Simulation summary

compound; method; remark; hop frequency per pathway in the second easiest direction at 25 °C [s⁻¹]; hop frequency per pathway in the second easiest direction at 100 °C [s⁻¹]; hop frequency per pathway in the second easiest direction at 250 °C [s⁻¹]; hop frequency per pathway in the second easiest direction at 400 °C [s⁻¹]
Bi_1 on W(100); transition-state theory on RPBE with r²SCAN+rVV10's prefactor; the same calculation in r2SCAN+rVV10 missed its lab check on barriers; 4e-05; 0.095; 670; 91000